First-principles data

Crystal	Symmetry	System	experiment	Functional	Remark	Result
Ru$_{3}$Ti$_{2}$Al	P$\bar{3}$m1, trigonal	-	-	DFT-PBE	-	DOS within ~0.4 eV of E$_{F}$ 0.455 states/eV per atom
NbWS2Se2	Cm	sheet, 4 layers	-	PBE+D3(BJ)	-	cleavage energy 0.70 J/m²
(11$\bar{2}$0)-oriented θ-TaN surface	P$\bar{6}$m2, hexagonal	7.4-Å-thick slab	TaN (phase not stated): work function = 4.3 eV (film, approximate, gate metal)	DFT-PBE	-	work function φ 4.42 eV
BiTe	P$\bar{3}$m1, trigonal	Br at the Te position (site 2 of 3), 1-in-18 replacement	-	DFT (LDA)	doubtful: it includes the strain energy of another functional's geometry	energy of substitution -0.32 eV
NiSi$_{2}$	Immm, orthorhombic	As at the Si position, +2% (110) epitaxial strain, dopant fraction 1/16	-	DFT-PBEsol	-	energy of substitution 0.75 eV
Nb$_{2}$W$_{2}$CN$_{3}$	Pm, monoclinic	neutral N vacancy (site 3 of 3), pure-element reservoirs, 24-atom supercell	-	DFT-PBEsol	-	formation energy E$_{f}$ 3.38 eV
ordered InP$_{0.6}$As$_{0.4}$	I$\bar{4}$m2, tetragonal	Si at the In position (site 2 of 3), Si doping level: 20%	-	DFT-PBE	doubtful	total spin moment m$_{s}$ of the cell 0.333 Bohr magnetons; highest spin magnetic moment among all atomic sites 0.085 Bohr magnetons
alpha-MoO3	Pnma	sheet, 2 layers	MoO3 (Pnma): electron affinity = 6.4 eV	RPBE	-	electron affinity χ 6.63 eV
(110)-oriented ordered Mg$_{0.5}$Cd$_{0.5}$S surface	P4/mmm, tetragonal	8.0-Å-thick slab	-	DFT-PBEsol	-	electron affinity χ 4.73 eV
Co4Cu	Immm	(001) surface, 18.2 Å film	-	DFT-r2SCAN	-	work function φ 4.22 eV
MoGeSi	I4mm, tetragonal	Ga at the Si position, 1-in-9 replacement	-	DFT-PBEsol	-	energy of substitution 0.51 eV
WGeSi	-	thin (010)-oriented layer, approximately 8 Å in thickness, {001}-oriented in the parent tetragonal frame, tantalum in place of the outermost germanium	-	DFT-PBE	-	avg. NN distance r$_{NN}$ 2.672 Å; height difference Δz between the highest and lowest atoms 7.048 Å; substituent–host nearest-neighbor distance in the film 2.715 Å
(101)-oriented TlGaTe$_{2}$ surface	I4/mcm, tetragonal	5.3-Å-thick slab	-	CHGNet 0.3.0 (machine-learned potential)	-	γ$_{surf}$ 0.03 J/m²
Sn4In3SbSe10	Pm	-	-	PET-OMat-S (machine-learned potential)	-	E$_{f}$ -0.40 eV/atom
MgSnGeO$_{5}$	Amm2, orthorhombic	-	-	SevenNet-0 (machine-learned potential)	-	volume 12.3 Å³ per atom
ordered PbSe$_{0.2}$Te$_{0.8}$	C2/m, monoclinic	-	-	DFT-PBE	-	unit-cell edge length a 15.23 Å; lattice parameter b 4.595 Å; c 11.25 Å; volumetric mass density 7.873 g cm⁻³; avg. NN distance r$_{NN}$ 3.206 Å; β (conventional cell) 119.5 deg
GaSe	P-6m2	sheet, 2 layers	GaSe (phase not stated): electron affinity = 3.35 eV	DFT (LDA)	-	electron affinity χ 4.37 eV
(110)-oriented ZrSnS$_{4}$ surface	Imma, orthorhombic	5.1-Å-thick slab	-	HSE06@PBE	-	calculated E$_{g}$^dir 1.922 eV
(110)-oriented YScInN$_{3}$ surface	I4mm, tetragonal	7.0-Å-thick slab	-	DFT-PBEsol	-	calculated E$_{g}$^dir 0.881 eV
SiC	P3m1, trigonal	Mo at the Si position (site 2 of 5), 1-in-20 replacement	-	DFT-PBEsol	doubtful: the moment doesn't fit the electron count, so bands are partly filled on this k-mesh	total spin moment m$_{s}$ of the cell 0.875 Bohr magnetons; highest spin magnetic moment among all atomic sites 0.611 Bohr magnetons
Hf$_{4}$C$_{3}$N	Pm$\bar{3}$m, cubic	-	-	LDA+SOC	-	DOS within ~0.4 eV of E$_{F}$ 0.186 states/eV per atom
(11$\bar{2}$0)-oriented ordered In$_{0.5}$Al$_{0.5}$Sb surface	R3m, rhombohedral	11.1-Å-thick slab	-	DFT-PBEsol	-	E$_{vac}$ − E$_{VBM}$ 4.61 eV
Mg4SnSiO8	F-43m	-	-	PBE+D3(BJ)	-	E$_{f}$ -2.60 eV/atom
ordered Hf$_{0.5}$Zr$_{0.5}$TaSi$_{2}$	Pmm2, orthorhombic	-	-	DFT (LDA)	-	DOS within ~0.4 eV of E$_{F}$ 0.484 states/eV per atom